First-principles data

Compound	Symmetry	Case	Functional	Remark	Result
ordered Sc0.5In0.5N	Imma	-	r²SCAN	-	electron effective mass m* 0.16 m_0
HfZrTi2Ge4Si4	C222	-	WC	-	D(E) averaged from about 0.4 eV below to about 0.4 eV above E_F 0.363 states/eV per atom
Ba3CaMn4O12	P-3m1	-	PBEsol+U	not the ground state	magnetic moment 0.60 μ_B/atom
ScB3N4	Pmm2	-	PBE+D3(BJ)	-	density 2.607 g/cc; mean NN distance 1.500 Å; lattice parameter along the a axis 2.633 Å; lattice parameter b 6.029 Å; cell length c 5.354 Å; avg. NN distance at the Sc site (3 neighbors) 1.903 Å
Pb2WMoO8	I-4	(100)-plane biaxial strain: -1.5%	GGA-PBE	-	strain energy 1.973 meV atom⁻¹; mean in-plane stress σ_∥ (positive = tensile) -1.223 GPa
alpha-tin monoxide	-	(001)-plane biaxial strain: -2.25%	PBE+D3(BJ)	-	lowest Γ-point phonon frequency excluding acoustic modes (imaginary reported as negative) 115.0 cm⁻¹
Mn2HgTe3	I-4m2	-	r²SCAN	not the ground state; doubtful: it includes the strain energy of another functional's geometry	formation enthalpy -0.43 eV atom⁻¹
NiAs-type CrSb	P63/mmc	-1% uniaxial strain along [11-20]	WC	-	magnetic moment 1.39 μ_B/atom